Relaxed structures from a DFT study of NH3 adsorbed on Mo(321) precovered with 1.2 C6H6 per nm²

They can include metastable forms and reference structures, such as a clean host or a free molecule. Learned potentials proposed many of the starting structures, and made any amorphous part.

A slab (C12H15Mo99N), relaxed in rev-vdW-DF2 with the first 45 atoms held:
127
Lattice="13.6343 0 0 -5.9991 12.2436 0 0 0 25" pbc="T T F"
Mo 0 0 6
Mo 2.363 1.36 6
Mo 4.727 2.721 6
Mo 7.09 4.081 6
Mo 9.453 5.442 6
Mo -1.818 6.802 6
Mo 0.545 8.162 6
Mo 2.909 9.523 6
Mo 5.272 10.883 6
Mo 9.271 0.291 6.841
Mo 11.635 1.652 6.841
Mo 0.364 3.012 6.841
Mo 2.727 4.373 6.841
Mo 5.09 5.733 6.841
Mo 7.453 7.093 6.841
Mo -3.818 8.454 6.841
Mo -1.454 9.814 6.841
Mo 0.909 11.175 6.841
Mo 4.908 0.583 7.683
Mo 7.272 1.943 7.683
Mo 9.635 3.304 7.683
Mo -1.636 4.664 7.683
Mo 0.727 6.025 7.683
Mo 3.09 7.385 7.683
Mo 5.454 8.745 7.683
Mo 7.817 10.106 7.683
Mo -3.454 11.466 7.683
Mo 0.545 0.875 8.525
Mo 2.909 2.235 8.525
Mo 5.272 3.595 8.525
Mo 7.635 4.956 8.525
Mo 9.998 6.316 8.525
Mo -1.272 7.677 8.525
Mo 1.091 9.037 8.525
Mo 3.454 10.397 8.525
Mo 5.817 11.758 8.525
Mo 9.817 1.166 9.366
Mo 12.18 2.526 9.366
Mo 0.909 3.887 9.366
Mo 3.272 5.247 9.366
Mo 5.636 6.608 9.366
Mo 7.999 7.968 9.366
Mo -3.272 9.328 9.366
Mo -0.909 10.689 9.366
Mo 1.454 12.049 9.366
Mo 3.097 0.115 10.212
Mo 5.453 1.476 10.217
Mo 7.82 2.841 10.214
Mo 10.189 4.194 10.223
Mo -1.083 5.563 10.212
Mo 1.277 6.919 10.213
Mo 3.635 8.28 10.213
Mo 6.005 9.633 10.212
Mo -5.269 10.996 10.22
Mo 12.385 0.405 11.034
Mo 1.115 1.769 11.047
Mo 3.47 3.138 11.086
Mo 5.843 4.505 11.067
Mo 8.209 5.862 11.074
Mo -3.054 7.221 11.062
Mo -0.71 8.59 11.082
Mo 1.651 9.943 11.072
Mo 4.031 11.299 11.069
Mo 8.02 0.715 11.897
Mo 10.367 2.05 11.878
Mo -0.89 3.395 11.863
Mo 1.472 4.782 11.93
Mo 3.835 6.154 11.897
Mo 6.194 7.523 11.888
Mo 8.562 8.837 11.88
Mo -2.716 10.234 11.872
Mo -0.353 11.609 11.921
Mo 10.74 5.053 12.748
Mo -0.529 6.426 12.736
Mo -4.7 11.865 12.728
Mo 3.623 1.001 12.795
Mo 6.027 2.344 12.785
Mo 8.398 3.704 12.777
Mo 1.829 7.782 12.79
Mo 4.191 9.144 12.76
Mo 6.575 10.507 12.771
Mo 12.903 1.313 13.537
Mo 4.011 3.977 13.472
Mo 6.343 5.34 13.48
Mo 8.656 6.696 13.453
Mo -0.173 9.441 13.541
Mo 2.161 10.78 13.479
Mo 4.508 12.136 13.459
Mo -2.542 8.072 13.611
Mo 1.613 2.563 13.652
Mo 6.223 0.209 14.229
Mo 8.584 1.533 14.247
Mo -0.422 4.38 14.236
Mo 4.345 6.949 14.194
Mo 10.924 2.83 14.299
Mo 2.048 5.587 14.258
Mo 6.752 8.448 14.32
Mo -4.59 9.679 14.254
Mo -2.195 11.102 14.29
C -0.908 8.463 15.646
C 0.454 1.556 15.651
H 0.003 7.858 15.695
H 0.738 0.518 15.847
C -2.16 7.764 15.821
C 12.65 1.872 15.851
C 1.489 2.548 15.879
H -2.161 6.698 16.046
C -3.351 8.529 16.018
H 4.906 9.526 16.023
C -0.814 9.867 16.012
C 1.079 3.934 16.099
C -1.325 3.272 16.204
C -3.288 9.985 16.237
H 2.461 2.218 16.255
N 5.821 9.138 16.299
H 0.162 10.245 16.331
H 12.089 1.088 16.37
C -0.28 4.238 16.448
H 9.411 7.984 16.392
C -1.979 10.599 16.424
H 1.862 4.628 16.471
H 11.36 3.451 16.736
H 6.371 9.908 16.698
H -4.107 10.441 16.809
H -0.515 5.185 16.939
H 5.671 8.434 17.029
H -1.874 11.467 17.078

A slab (C12H15Mo99N), relaxed in rev-vdW-DF2 with the first 45 atoms held:
127
Lattice="13.6343 0 0 -5.9991 12.2436 0 0 0 25" pbc="T T F"
Mo 0 0 6
Mo 2.363 1.36 6
Mo 4.727 2.721 6
Mo 7.09 4.081 6
Mo 9.453 5.442 6
Mo -1.818 6.802 6
Mo 0.545 8.162 6
Mo 2.909 9.523 6
Mo 5.272 10.883 6
Mo 9.271 0.291 6.841
Mo 11.635 1.652 6.841
Mo 0.364 3.012 6.841
Mo 2.727 4.373 6.841
Mo 5.09 5.733 6.841
Mo 7.453 7.093 6.841
Mo -3.818 8.454 6.841
Mo -1.454 9.814 6.841
Mo 0.909 11.175 6.841
Mo 4.908 0.583 7.683
Mo 7.272 1.943 7.683
Mo 9.635 3.304 7.683
Mo -1.636 4.664 7.683
Mo 0.727 6.025 7.683
Mo 3.09 7.385 7.683
Mo 5.454 8.745 7.683
Mo 7.817 10.106 7.683
Mo -3.454 11.466 7.683
Mo 0.545 0.875 8.525
Mo 2.909 2.235 8.525
Mo 5.272 3.595 8.525
Mo 7.635 4.956 8.525
Mo 9.998 6.316 8.525
Mo -1.272 7.677 8.525
Mo 1.091 9.037 8.525
Mo 3.454 10.397 8.525
Mo 5.817 11.758 8.525
Mo 9.817 1.166 9.366
Mo 12.18 2.526 9.366
Mo 0.909 3.887 9.366
Mo 3.272 5.247 9.366
Mo 5.636 6.608 9.366
Mo 7.999 7.968 9.366
Mo -3.272 9.328 9.366
Mo -0.909 10.689 9.366
Mo 1.454 12.049 9.366
Mo 3.098 0.114 10.208
Mo 5.459 1.472 10.224
Mo 7.816 2.842 10.216
Mo 10.182 4.192 10.219
Mo -1.091 5.556 10.223
Mo 1.276 6.918 10.209
Mo 3.638 8.28 10.205
Mo 6.003 9.64 10.216
Mo -5.266 10.992 10.217
Mo 3.483 3.133 11.039
Mo 5.836 4.494 11.045
Mo -3.072 7.209 11.04
Mo -0.712 8.572 11.038
Mo 12.39 0.421 11.069
Mo 1.128 1.775 11.071
Mo 8.194 5.856 11.097
Mo 1.653 9.938 11.084
Mo 4.031 11.307 11.065
Mo 8.026 0.715 11.898
Mo 10.392 2.077 11.888
Mo -0.897 3.422 11.895
Mo 1.466 4.775 11.872
Mo 3.833 6.13 11.868
Mo 6.185 7.511 11.93
Mo 8.549 8.857 11.883
Mo -2.708 10.21 11.875
Mo -0.351 11.584 11.93
Mo -0.508 6.409 12.738
Mo 3.658 1.03 12.769
Mo 6.024 2.335 12.759
Mo 8.358 3.714 12.777
Mo 10.747 5.072 12.786
Mo 1.809 7.787 12.76
Mo 4.196 9.168 12.774
Mo 6.592 10.497 12.798
Mo -4.699 11.851 12.765
Mo 12.847 1.249 13.497
Mo 1.599 2.614 13.462
Mo 3.999 4.069 13.534
Mo 8.714 6.731 13.46
Mo -2.543 8.136 13.535
Mo 2.193 10.78 13.482
Mo 4.541 12.136 13.48
Mo 6.338 5.293 13.636
Mo -0.195 9.359 13.625
Mo 8.544 1.505 14.191
Mo -0.322 4.239 14.217
Mo 4.277 7.127 14.249
Mo 6.236 0.151 14.252
Mo 10.97 2.954 14.303
Mo 2.011 5.555 14.306
Mo 6.779 8.321 14.266
Mo -4.503 9.66 14.325
Mo -2.235 11.223 14.254
C 5.174 4.324 15.646
C -1.337 8.39 15.636
C 3.728 4.62 15.846
H -1.047 7.356 15.845
C -2.776 8.705 15.848
H 5.474 3.296 15.864
C 6.188 5.34 15.87
C -0.307 9.392 15.855
C 5.755 6.722 16.104
C -0.724 10.774 16.102
C 3.371 6.011 16.218
H 0.668 9.064 16.229
C -3.118 10.099 16.221
H 9.49 4.134 16.267
H 7.149 5.023 16.285
N 10.246 3.455 16.42
H 3.182 3.821 16.358
H -3.332 7.912 16.361
C 4.395 6.993 16.468
H 6.528 7.426 16.482
C -2.077 11.066 16.468
H 0.061 11.466 16.473
H 2.412 6.173 16.741
H -4.068 10.272 16.754
H 4.132 7.95 16.924
H -2.324 12.018 16.943
H 9.871 2.668 16.96
H 10.977 3.91 16.977

A slab (C12H15Mo99N), relaxed in rev-vdW-DF2 with the first 45 atoms held:
127
Lattice="13.6343 0 0 -5.9991 12.2436 0 0 0 25" pbc="T T F"
Mo 0 0 6
Mo 2.363 1.36 6
Mo 4.727 2.721 6
Mo 7.09 4.081 6
Mo 9.453 5.442 6
Mo -1.818 6.802 6
Mo 0.545 8.162 6
Mo 2.909 9.523 6
Mo 5.272 10.883 6
Mo 9.271 0.291 6.841
Mo 11.635 1.652 6.841
Mo 0.364 3.012 6.841
Mo 2.727 4.373 6.841
Mo 5.09 5.733 6.841
Mo 7.453 7.093 6.841
Mo -3.818 8.454 6.841
Mo -1.454 9.814 6.841
Mo 0.909 11.175 6.841
Mo 4.908 0.583 7.683
Mo 7.272 1.943 7.683
Mo 9.635 3.304 7.683
Mo -1.636 4.664 7.683
Mo 0.727 6.025 7.683
Mo 3.09 7.385 7.683
Mo 5.454 8.745 7.683
Mo 7.817 10.106 7.683
Mo -3.454 11.466 7.683
Mo 0.545 0.875 8.525
Mo 2.909 2.235 8.525
Mo 5.272 3.595 8.525
Mo 7.635 4.956 8.525
Mo 9.998 6.316 8.525
Mo -1.272 7.677 8.525
Mo 1.091 9.037 8.525
Mo 3.454 10.397 8.525
Mo 5.817 11.758 8.525
Mo 9.817 1.166 9.366
Mo 12.18 2.526 9.366
Mo 0.909 3.887 9.366
Mo 3.272 5.247 9.366
Mo 5.636 6.608 9.366
Mo 7.999 7.968 9.366
Mo -3.272 9.328 9.366
Mo -0.909 10.689 9.366
Mo 1.454 12.049 9.366
Mo 3.099 0.114 10.211
Mo 5.457 1.481 10.214
Mo 7.817 2.838 10.217
Mo 10.181 4.198 10.222
Mo -1.084 5.551 10.221
Mo 1.279 6.922 10.203
Mo 3.636 8.278 10.216
Mo 6.003 9.636 10.212
Mo -5.264 10.992 10.218
Mo 1.123 1.767 11.04
Mo 3.48 3.134 11.04
Mo -3.072 7.206 11.037
Mo -0.702 8.574 11.038
Mo 12.392 0.415 11.068
Mo 5.829 4.504 11.093
Mo 8.207 5.862 11.071
Mo 1.652 9.947 11.085
Mo 4.03 11.303 11.067
Mo 8.025 0.724 11.909
Mo 10.379 2.083 11.902
Mo -0.901 3.401 11.876
Mo 1.477 4.763 11.87
Mo 3.826 6.146 11.927
Mo 6.195 7.523 11.889
Mo 8.543 8.844 11.882
Mo -2.707 10.2 11.861
Mo -0.343 11.594 11.929
Mo 3.664 0.991 12.739
Mo -0.529 6.403 12.717
Mo 6.003 2.358 12.807
Mo 8.368 3.714 12.779
Mo 10.758 5.078 12.763
Mo 1.802 7.82 12.779
Mo 4.204 9.136 12.784
Mo 6.587 10.483 12.793
Mo -4.702 11.872 12.753
Mo 12.865 1.237 13.455
Mo 1.646 2.698 13.545
Mo 6.371 5.382 13.479
Mo 8.671 6.718 13.468
Mo -2.534 8.129 13.522
Mo 2.198 10.789 13.483
Mo 4.517 12.119 13.486
Mo 3.986 3.927 13.628
Mo -0.195 9.372 13.65
Mo 8.57 1.531 14.234
Mo 10.94 2.901 14.23
Mo 1.927 5.781 14.247
Mo 4.388 6.948 14.225
Mo -2.231 11.187 14.239
Mo 6.246 0.155 14.257
Mo -0.346 4.165 14.289
Mo -4.513 9.638 14.305
Mo 6.783 8.454 14.351
C 2.825 3 15.648
C -1.356 8.354 15.637
C 1.374 3.281 15.845
H -1.074 7.316 15.834
C -2.794 8.67 15.841
H 3.134 1.978 15.878
C 3.829 4.027 15.865
C -0.322 9.347 15.871
C 3.38 5.403 16.109
H 4.927 9.481 16.11
C -0.732 10.733 16.102
C 1.003 4.672 16.21
H 0.65 9.017 16.25
C -3.132 10.069 16.203
H 4.805 3.721 16.256
N 5.926 9.31 16.294
H 0.842 2.482 16.374
H -3.35 7.879 16.356
H 6.361 10.23 16.428
C 2.017 5.66 16.472
H 4.147 6.11 16.488
C -2.088 11.035 16.451
H 0.053 11.425 16.472
H 0.04 4.825 16.726
H -4.077 10.245 16.744
H 1.742 6.606 16.945
H -2.328 11.982 16.942
H 6.022 8.77 17.159

A slab (C12H15Mo99N), relaxed in rev-vdW-DF2 with the first 45 atoms held:
127
Lattice="13.6343 0 0 -5.9991 12.2436 0 0 0 25" pbc="T T F"
Mo 0 0 6
Mo 2.363 1.36 6
Mo 4.727 2.721 6
Mo 7.09 4.081 6
Mo 9.453 5.442 6
Mo -1.818 6.802 6
Mo 0.545 8.162 6
Mo 2.909 9.523 6
Mo 5.272 10.883 6
Mo 9.271 0.291 6.841
Mo 11.635 1.652 6.841
Mo 0.364 3.012 6.841
Mo 2.727 4.373 6.841
Mo 5.09 5.733 6.841
Mo 7.453 7.093 6.841
Mo -3.818 8.454 6.841
Mo -1.454 9.814 6.841
Mo 0.909 11.175 6.841
Mo 4.908 0.583 7.683
Mo 7.272 1.943 7.683
Mo 9.635 3.304 7.683
Mo -1.636 4.664 7.683
Mo 0.727 6.025 7.683
Mo 3.09 7.385 7.683
Mo 5.454 8.745 7.683
Mo 7.817 10.106 7.683
Mo -3.454 11.466 7.683
Mo 0.545 0.875 8.525
Mo 2.909 2.235 8.525
Mo 5.272 3.595 8.525
Mo 7.635 4.956 8.525
Mo 9.998 6.316 8.525
Mo -1.272 7.677 8.525
Mo 1.091 9.037 8.525
Mo 3.454 10.397 8.525
Mo 5.817 11.758 8.525
Mo 9.817 1.166 9.366
Mo 12.18 2.526 9.366
Mo 0.909 3.887 9.366
Mo 3.272 5.247 9.366
Mo 5.636 6.608 9.366
Mo 7.999 7.968 9.366
Mo -3.272 9.328 9.366
Mo -0.909 10.689 9.366
Mo 1.454 12.049 9.366
Mo 3.093 0.112 10.222
Mo 5.457 1.475 10.212
Mo 7.82 2.838 10.205
Mo 10.186 4.198 10.218
Mo -1.081 5.55 10.214
Mo 1.28 6.917 10.21
Mo 3.64 8.273 10.224
Mo 5.998 9.643 10.214
Mo -5.272 11 10.218
Mo 1.117 1.766 11.048
Mo 3.472 3.131 11.037
Mo 1.664 9.934 11.043
Mo 4.018 11.296 11.041
Mo 12.371 0.417 11.091
Mo 5.834 4.496 11.083
Mo 8.214 5.862 11.064
Mo -3.06 7.223 11.067
Mo -0.691 8.583 11.071
Mo 8.019 0.688 11.866
Mo 10.367 2.067 11.929
Mo -0.898 3.416 11.883
Mo 1.477 4.769 11.876
Mo 3.831 6.142 11.929
Mo 6.211 7.518 11.904
Mo 8.563 8.872 11.893
Mo -2.709 10.233 11.891
Mo -0.361 11.57 11.877
Mo 3.679 0.952 12.761
Mo 5.99 2.343 12.767
Mo 8.378 3.725 12.772
Mo 10.78 5.048 12.796
Mo -0.522 6.42 12.761
Mo 1.838 7.83 12.77
Mo 4.21 9.136 12.762
Mo 6.532 10.521 12.779
Mo -4.712 11.887 12.758
Mo 12.9 1.29 13.457
Mo 1.646 2.699 13.546
Mo 6.377 5.344 13.485
Mo 8.712 6.671 13.479
Mo -2.574 8.039 13.476
Mo -0.252 9.439 13.479
Mo 2.187 10.868 13.527
Mo 3.992 3.918 13.624
Mo 4.524 12.093 13.637
Mo 8.467 1.681 14.248
Mo 4.428 6.955 14.248
Mo 6.749 8.331 14.239
Mo -4.581 9.652 14.17
Mo 6.204 0.109 14.312
Mo 10.97 2.878 14.267
Mo -0.316 4.215 14.323
Mo 1.948 5.794 14.25
Mo -2.106 11.115 14.318
C 2.852 2.993 15.639
C 3.367 11.1 15.642
H 3.656 10.067 15.85
C 1.925 11.411 15.843
H 3.158 1.968 15.859
C 1.407 3.292 15.856
C 3.873 4.005 15.855
C 4.392 12.101 15.867
C 9.975 1.241 16.098
C 3.443 5.385 16.102
C 7.58 0.564 16.213
H 4.847 3.687 16.24
C 1.057 4.684 16.226
H 5.366 11.773 16.242
H 0.861 2.499 16.381
H 1.375 10.616 16.359
N -2.915 11.423 16.447
H -3.845 11.852 16.36
C 8.619 1.535 16.459
H 10.758 1.939 16.466
C 2.087 5.661 16.472
H 4.221 6.085 16.476
H 0.101 4.853 16.75
H 6.633 0.734 16.753
H 8.373 2.491 16.927
H 1.829 6.616 16.935
H -3.022 10.545 16.966
H -2.323 12.05 17.005
